DFT results

* tetragonal Al2Rh3Fe (space group P4/mmm), uniaxial strain ε = +1.5% along [100]: SevenNet-l3i5 (machine-learned potential) volume 13 Å³/atom
* tetragonal NiCuSb (space group P4/nmm): r2SCAN+rVV10 enthalpy of formation -0.1 eV/atom
* Y3AgZn2 (space group P4/mmm): vdW-DF2 electronic density of states near the Fermi level (within about 0.4 eV) 0.955 states/eV per atom
* W4SiC2P (space group P-6m2): DFT (PBEsol) incompressibility 254 GPa